DFT results

ScBiSb2Te6, sheet | r2SCAN+rVV10 | theoretical widest band gap in the vicinity of the Fermi level: 1.054 eV | theoretical energy gap between occupied and unoccupied states: 1.054 eV
rhombohedral CdCl2 [R-3m, No. 166], two-dimensional structure, 1-layer slab | PBE+D3(BJ) | ionization potential: 7.99 eV
WMoS2Se2 [Pm], sheet, 1 layer | PBE+D3(BJ) | formation energy per atom: -0.70 eV/atom
trigonal Li3Al2GaO6 (10-10) [P31m, No. 157], 9.3 Å thin film | PW91 | ionization potential: 5.94 eV
monoclinic In3GaP3As [Cm, No. 8], Zn_In (site 2 of 3), substituted fraction x = 1/12 | PET-OMAD-S+D3(BJ) (machine-learned potential) | substitution energy E_sub: 0.35 eV
trigonal WVS3Se [P3m1, No. 156], S_W⁰, 24 atoms/cell | PBE | density of electronic states g(E) within roughly 0.4 eV on either side of the Fermi level: 0.447 states/eV per atom | spin polarization near EF: -9.71 % | total spin moment ms of the cell: 3.134 μ_B | maximum site-projected spin moment: 0.917 μ_B
SnS2, v_Sn⁰ in a sheet, 36 atoms/cell | r2SCAN | ionization potential: 6.42 eV
Mg2CdZnO4 [Amm2] | PBE | a-axis lattice constant: 3.357 Å | b: 7.981 Å | unit cell dimension c: 8.315 Å | mass per unit volume: 4.330 g cm⁻³ | average nearest-neighbor distance: 2.005 Å | minimum nearest-neighbour distance: 1.968 Å
orthorhombic WRuIr2O8 [Cmmm, No. 65], O_i⁰, relative to the pure elements, supercell of 24 atoms | revTPSS (remark: doubtful: it includes the strain energy of another functional's geometry) | E_f: 2.66 eV
orthorhombic PtPd2Ni3Si3 (010) [Amm2, No. 38], 5.2 Å thin film | PBEsol | density of electronic states g(E) within roughly 0.2 eV on either side of the Fermi level: 0.352 states/eV per atom
luzonite-type InGa3As4, Si_As, Si doping level: 25% | r2SCAN | a-axis lattice constant: 5.761 Å | average of the 4 shortest interatomic distances from the doping site: 2.455 Å | per-atom volume change ΔV/V0: -0.937 %
cubic Ge3N4 [I-43d, No. 220], O_N, substituted fraction x = 1/16 | PBEsol (remark: doubtful) | substitution energy E_sub: -0.49 eV
monoclinic TiNbSi4 [C2, No. 5] | PBE | density of electronic states g(E) within roughly 0.4 eV on either side of the Fermi level: 0.394 states/eV per atom
orthorhombic Pt2GeSi (100) [Pmn2_1, No. 31], 3.6 Å thin film | PET-OMAD-S (machine-learned potential) | surface formation energy: 1.16 J m-2
MoW3S8, two-dimensional structure | PBE (remark: doubtful: the cell and its end members may not have kept one structure) | mixing energy relative to isostructural WS2 and MoS2 sheets: -1.804 meV per atom
hexagonal MgS [P6_3mc, No. 186], Hg_Mg (site 2 of 2), substituted fraction x = 1/16 | PBE | theoretical widest band gap in the vicinity of the Fermi level: 2.967 eV | theoretical energy gap between occupied and unoccupied states: 2.967 eV